Calculated properties

compound; space group; theory; result
Au2Mg13; P-1; r²SCAN; "5d orbital population per Au atom (occupied states) 9.8; band center ε_5d − EF of occupied Au states -5.48 eV"
2H-carborundum; P6_3mc; r²SCAN; "3p orbital population per Si atom (occupied states) 2.0; 2p orbital population per C atom (occupied states) 3.9; occupied C 2p band centre relative to the VBM -3.76 eV"
MnSb2O6 (manganese(II) antimonate); P321; r2SCAN+U; "2p orbital population per O atom (occupied states) 5.1; occupied O 2p band centre relative to the VBM -3.78 eV"
C6H6AgNO3S; P21/c; r2SCAN+rVV10; "4d orbital population per Ag atom (occupied states) 9.9; occupied Ag 4d band centre relative to the VBM -1.58 eV; 2p orbital population per C atom (occupied states) 2.9; occupied C 2p band centre relative to the VBM -5.11 eV; 2p orbital population per O atom (occupied states) 4.9; occupied O 2p band centre relative to the VBM -4.06 eV"